DFT results

formula, system, theory, remark, core-level Hf 4f7/2 binding-energy shift (relative to the substrate's own line) [eV], initial-state part of the Hf 4f7/2 shift (relative to the substrate's own line) [eV], final-state (screening) part of the Hf 4f7/2 shift (relative to the substrate's own line) [eV]
(-111) face of monoclinic-phase HfO2 hydroxylated to 2.3 terminal and 2.3 bridging OH nm⁻² with 2.3 coadsorbed H2O nm⁻², "surface Hf atom (bonded to 6 O, and to N of the adsorbate; 1.9 Å below the adsorbate-free surface's top heavy atom) beside the adsorbed product of the step O-H* + Zr(NMe2)4 → O-Zr(NMe2)3* + HNMe2, areal coverage of 0.76 per square nanometer", r2SCAN ΔSCF on r2SCAN+rVV10 geometries, "its lab check passed, but had no case like this; the product may have lower forms; less sure for a transition metal in a compound", 0.27, 0.30, -0.03